DFT results

Calculations on a substitutional Co dopant (Co<sub>C</sub>) in rhombohedral C60 polymer (C) (R-3m) with the study of a defect (r2SCAN+rVV10, along one configuration coordinate) yield a full width at half maximum of the defect emission at 300 K of 0.13 eV. With an estimate of Ce³⁺'s light (r2SCAN+U ΔSCF and a learned potential's force constants), we obtain for Y<sub>2</sub>BeO<sub>4</sub> (Pnma) an estimated Ce³⁺ Stokes shift of 0.29 eV and a predicted full width at half maximum of each of the two Ce³⁺ emission sub-bands at 300 K of 237 meV.